{"compound": "Sn2TiSiO8", "space_group": "P3m1, no. 156", "method": "WC", "remark": "doubtful: it includes the strain energy of another functional's geometry", "energy of formation [eV/atom]": -2.05}
{"compound": "Ni2PdPtSi4", "space_group": "Pm, no. 6", "method": "PBEsol", "energy of formation [eV/atom]": -0.64}
{"compound": "silver aluminate (AgAlO2)", "space_group": "Pna2_1, no. 33", "method": "r2SCAN", "energy of formation [eV/atom]": -2.15}
{"compound": "Mg3ICl5", "space_group": "P31m, no. 157", "system": "free-standing 2D crystal, 1 layer", "method": "r2SCAN+D3(BJ)", "energy of formation [eV/atom]": -2.02}
{"compound": "TiZnAs2S8", "space_group": "C2, no. 5", "method": "MACE-MPA-0+D3(BJ) (machine-learned potential)", "energy of formation [eV/atom]": -0.45}
{"compound": "ordered Sc0.5Al0.5Hf1.5Zr0.5N", "space_group": "P3m1, no. 156", "method": "SevenNet-l3i5 (machine-learned potential)", "energy of formation [eV/atom]": -1.04}
{"compound": "SnSi2Ge3", "space_group": "Cm, no. 8", "method": "MACE-MPA-0 (machine-learned potential)", "energy of formation [eV/atom]": 0.07}
{"compound": "InCd", "space_group": "P4/nmm, no. 129", "method": "PET-OMAD-S (machine-learned potential)", "energy of formation [eV/atom]": 0.02}
{"compound": "GaAlCdSe4", "space_group": "I-4, no. 82", "method": "LAK", "energy of formation [eV/atom]": -0.87}
{"compound": "ordered Mg0.25Cd0.75Se0.5Te0.5", "space_group": "P3m1, no. 156", "method": "PBE", "energy of formation [eV/atom]": -0.67}
{"compound": "AlSc2Li3As3I3", "space_group": "P31m, no. 157", "method": "PBE", "energy of formation [eV/atom]": -0.94}
{"compound": "ordered KI0.25Br0.5Cl0.25", "space_group": "I4/mmm, no. 139", "method": "PET-OMat-S (machine-learned potential)", "energy of formation [eV/atom]": -1.76}